{"compound": "gas-phase reaction Zr(NMe2)3(StBu) → Zr(NMe2)3 + StBu", "method": "a collision-limit estimate on CCSD(T)//PBE0-D3(BJ)", "remark": "not checked against measurements", "upper limit of log10 k∞ (k∞ in s⁻¹) at 200 °C": -22.4, "upper limit of log10 k∞ (k∞ in s⁻¹) at 300 °C": -15.0, "upper limit of log10 k∞ (k∞ in s⁻¹) at 400 °C": -9.8}
{"compound": "coherent epitaxial Ni film on Ru(0001)", "method": "r2SCAN+rVV10", "remark": "this method missed its lab check on wetting", "energy change per atom on transferring metal from its unstrained bulk to monolayer 1 (negative when it wets) [eV]": 0.00, "energy per atom to add ML 2, referenced to strain-free bulk metal [eV]": 0.21, "energy per atom to add ML 3, referenced to strain-free bulk metal [eV]": 0.19, "Δγ = (E_ML/sub − E_sub − N E_bulk)/A [J/m²]": -0.01, "−E_ads per atom for the first monolayer, relative to free atoms (positive = bound) [eV]": 4.85, "energy per atom to bury the first monolayer beneath the top substrate layer [eV]": 0.52}
{"compound": "amorphous SiO2 film surface with an areal OH density of 4.1/nm²", "system": "phenylphosphonic acid adsorbed, 1.45 nm² surface unit cell", "method": "transition-state theory on optB88-vdW//r2SCAN+rVV10", "remark": "not checked against measurements; one patch of a glass that a learned potential made; the slab has a lower form", "Arrhenius E_des for intact molecular desorption at 250 °C [eV]": 1.80, "150 °C rate constant for desorption as the intact molecule, as log10(k/s⁻¹)": -1.7, "250 °C rate constant for desorption as the intact molecule, as log10(k/s⁻¹)": 2.5, "350 °C rate constant for desorption as the intact molecule, as log10(k/s⁻¹)": 5.2, "450 °C rate constant for desorption as the intact molecule, as log10(k/s⁻¹)": 7.2}
{"compound": "anosovite-type tantalum(V) nitride", "system": "interstitial H atom (H_{i})", "method": "DD-RSH-CAM", "nearest-neighbour H–N distance, charge state +1 [Å]": 1.03}
{"compound": "Ti(OiPr)4 adsorbed on bare TiN(100)", "system": "coverage 0.56 per nm², intact", "method": "vdW-DF2", "shortest Ti_ads–N_surf bond distance [Å]": 1.94}
{"compound": "the gas-phase dissociative ionization e⁻ + Si(SiMe3)Cl2 → SiCl2 + SiMe3⁺ + 2 e⁻", "method": "B2GP-PLYP-D3(BJ)//ωB97X-D3(BJ)", "remark": "not checked against measurements", "thermochemical reaction threshold ΔE(0 K) [eV]": 8.02}
{"compound": "bare Mo(110)", "system": "reaction MoO2Cl2 → MoO2Cl* + Cl* at a full inhibitor layer of acetylacetone (enol) (bound by Hacac → C5H7O2* + ½ H2; 3.3 per nm²), 1.54 nm² cell", "method": "rev-vdW-DF2//r2SCAN+rVV10", "remark": "not checked against measurements; an unconfirmed saddle", "apparent activation energy relative to the separated reactants [eV]": 0.67}
{"compound": "amorphous InGaZnO4 of low density (4.75 g/cm³)", "system": "O atom (of a hydroxyl; neighbours Ga at 1.88 Å (which has 3 O), In at 2.21 Å (6 O); H at 0.964 Å; 0.96 Å from the defect) at an O vacancy holding two H (charge +2; as one H on metal and a hydroxyl; the missing O was bonded to 1 In, 1 Ga and 1 Zn; nearest metals Ga at 1.8 Å, In at 2.1 Å, Zn at 2.6 Å, Ga at 3.1 Å and Zn at 3.8 Å)", "method": "r²SCAN", "remark": "such values missed their lab check; a learned potential made the glass; the sign means little, as η is near 1", "¹⁷O quadrupolar coupling constant C_Q [MHz]": 7.45, "η (EFG)": 0.92}